Calculated properties

With EAM (force field), we obtain for cubic TiNi2Al intermetallic in Fm-3m, cubic a frequency of the lowest Γ-point optical mode (negative values denote imaginary frequencies) of 169.0 1/cm.
Calculations on beta-NaN3 with PBEsol yield an elastic stiffness c44 of -0.98 GPa.